Compound	Method	Remark	Ea,fwd (from the adjacent pre-TS minimum) [eV]	Barrier of the reverse reaction from the nearest minimum on the product side of the transition state [eV]
the reaction MoBr4* → MoBr3* + Br* on hexagonal MoSi2(10-11)	non-spin-polarized r2SCAN+rVV10//rev-vdW-DF2 in VASP	the same calculation in rev-vdW-DF2 missed its lab check; these minima needn't be the lowest	0.139	-0.020
the reaction SiBrCH3* → SiCH3* + Br* on C54-TiSi2(111)	non-spin-polarized r2SCAN+rVV10//rev-vdW-DF2	the same calculation in rev-vdW-DF2 missed its lab check; these minima needn't be the lowest	0.413	0.027